First-principles data

Crystal, Symmetry, Case, Functional, Remark, Result
potassium cadmium tin phosphide (K₂Cd₃SnP₄), #8, "(010)-oriented surface, film thickness 4.3 Å", BEEF-vdW, -, calculated band gap 0.86 eV
lanthanum silver gold silicide (La₄AgAuSi₄), #8, -, r²SCAN, -, average distance between Ag and its 3 nearest neighbours 2.578 angstrom; average distance between Au and its 3 nearest neighbours 2.558 angstrom
MnRuNiGa, F-43m, "(110) surface, 8.3 Å film", HSE, -, workfunction 4.28 eV
intermetallic YMnPt₆, #123, "neutral vacancy on the Mn sublattice, 32-atom supercell, referenced to the pure elements", GGA-PBEsol, -, E_f 2.08 eV
Ta4Mo, -, "(100) film, about 11 Å thick ({210} on the underlying cubic axes), with Nb for the outermost Ta", vdW-DF2, -, density of states within about 0.2 eV of the Fermi energy 1.068 states/eV per atom
K2Ni3Se4, Fddd, "(010) surface, 5.2 Å film", r²SCAN, -, nearest-neighbor distance averaged over all atoms 2.447 angstrom; slab thickness between the outermost nuclei 3.389 angstrom; minimum interatomic distance 2.162 angstrom
magnesium cadmium zinc oxide (MgCd₂ZnO₄), #12, "substitutional Cu impurity at the Cd site, sublattice concentration 1/8", DFT-LDA, "doubtful: the run may have ended in a false, metastable or unconverged electronic or spin state", total magnetic moment per cell 0.000 Bohr magnetons; highest spin magnetic moment among all atomic sites 0.000 Bohr magnetons
NaCl-type thulium arsenide(110), -, film thickness 6.1 Å, GGA-PBEsol, doubtful, density of states within about 0.2 eV of the Fermi energy 4.501 states/eV per atom
YGaF6, Fm-3m, "(001) surface, 12.2 Å film", r²SCAN, -, E_vac − E_VBM 8.91 eV
iridium germanide (Ir₃Ge), #140, -, r²SCAN, -, cell volume per atom 14.3 Å³/atom
Hf2Ti2Se7Te, Pm, -, SCAN+rVV10, -, density of states within about 0.4 eV of the Fermi energy 0.275 states/eV per atom
ZrSeTe, #11, -, rVV10, -, density of states within about 0.4 eV of the Fermi energy 0.252 states/eV per atom
strontium titanium aluminum oxide (Sr₃Ti₂AlO₉), #164, "neutral vacancy on the O sublattice (next to 1 Al and 1 Ti), supercell of 45 atoms", GGA-PBEsol, -, density of states within about 0.4 eV of the Fermi energy 0.268 states/eV per atom
intermetallic Co₅NiAl₆, #71, -, v2-sregTM, -, total magnetic moment per atom 0.14 μ_B/atom
scandium copper zirconium selenide (ScCuZrSe₄), #74, "substitutional Hf impurity at the Sc site, sublattice concentration 1/4", GGA-PBEsol, -, substitutional energy 0.70 eV
intermetallic YZrZn₄, #216, -, DFT-LDA, -, density of states within about 0.4 eV of the Fermi energy 0.969 states/eV per atom
Mg3ZnMo4O16, C2, -, B3PW91, doubtful: it includes the strain energy of another functional's geometry, mixing energy relative to ZnMoO₄ and MgMoO₄ in the P2/c structure -0.224 meV/atom
cesium aluminum telluride (CsAlTe₂), #5, "substitutional I impurity at the Te site (4-fold site), sublattice concentration 1/16", GGA-PBEsol, -, total magnetic moment per cell 1 Bohr magnetons; highest spin magnetic moment among all atomic sites 0.289 Bohr magnetons
hafnium tantalum carbide (Hf₂Ta₂C₃), #12, -, r2SCAN+SOC, -, cell volume per atom 13.3 Å³/atom
V2Pt3, I4/mmm, "neutral B interstitial, 25-atom cell", GGA-PBEsol, -, density of states within about 0.4 eV of the Fermi energy 0.788 states/eV per atom
ScHfZr6, P-6m2, "neutral Hf-on-Zr antisite (site 2 of 2), 24-atom cell", r²SCAN, -, density of states within about 0.4 eV of the Fermi energy 0.847 states/eV per atom
Bi₂OSF₂(110), #26, film thickness 3.4 Å, DFT-LDA, -, E_vac − E_VBM 6.35 eV
barium disilicide, -, "film, in (010) orientation,, around 8 angstroms thick, outermost barium swapped out for calcium", HSE, -, calculated band gap 0.00 eV
intermetallic Sr₄Au₃Bi, #139, "substitutional Pd impurity at the Au site (site 1 of 2), sublattice concentration 1/15", vdW-DF3-opt2, -, density of states within about 0.4 eV of the Fermi energy 0.489 states/eV per atom
intermetallic SrZn₂, #191, "substitutional In impurity at the Zn site, sublattice concentration 1/24", WC, -, density of states within about 0.4 eV of the Fermi energy 0.674 states/eV per atom
NbSe₂I₂, #12, "free-standing 2D crystal, 1 monolayer", rev-vdW-DF2, -, calculated band gap 1.04 eV
intermetallic Co₂PtNi₂, -, "film, in (101̄1) orientation,, ca. 9 Å thick, in the ordered crystal's own setting, outermost Co sites occupied by Mn", PBEsol+SOC, -, calculated band gap 0.00 eV
HgAsP(112̄0), #160, film thickness 20.3 Å, DFT-LDA, doubtful: it includes the strain energy of another functional's geometry, E_surf 0.65 J m⁻²
CrRu3, Pmmn, "(001) surface, 4.6 Å film", r2SCAN+rVV10, -, calculated band gap 0.00 eV
rhodium aluminum germanide (RhAl₆Ge₂), #157, "neutral Rh-on-Ge antisite defect, 54-atom supercell, referenced to the pure elements", WC, doubtful: it includes the strain energy of another functional's geometry, E_f -2.14 eV
niobium tungsten molybdenum selenide (Nb₂WMoSe₈), #187, "substitutional Ta impurity at the Nb site, sublattice concentration 1/6", r2SCAN+D3(BJ), -, unit cell dimension a 3.376 angstrom; unit-cell parameter c 25.86 angstrom; average distance from the dopant site to its 6 nearest neighbors 2.573 angstrom; change in average atomic volume 0.033 %
Ta4Rh5In, P4/mmm, "(110) surface, 8.1 Å film", r2SCAN+rVV10+SOC, -, density of states within about 0.2 eV of the Fermi energy 0.803 states/eV per atom